1. Ta4Ga2N in Pbam, (100) surface, 3.6 Å film: GGA-PBEsol surface formation energy 2.7 J m⁻²
2. (010) Mn6Co5Ge surface in Cmmm, 18.1 Å thin film: GGA-PBEsol surface formation energy 2.8 J m⁻²
3. (100) Ca3Ag2 surface in P4/mbm, 4.0 Å thin film: GGA-PBEsol surface formation energy 0.8 J m⁻²
4. (001) RhAsP surface in P2_1, 13.7 Å thin film: rSCAN (remark: doubtful: it includes the strain energy of another functional's geometry) surface formation energy 1.2 J m⁻²